First-principles data

O monomer on Cu(110) | r2SCAN+rVV10 | shortest distance to an Cu atom at the transition state of the lowest-barrier hop: 1.91 angstrom | hTS of the easiest hop (zero at the clean surface's outermost atom): 0.59 angstrom | Bader charge at the transition state of the lowest-barrier hop: -1.05 e | unsigned Hirshfeld spin moment of the adatom in the transition state for the easiest hop: 0.00 μB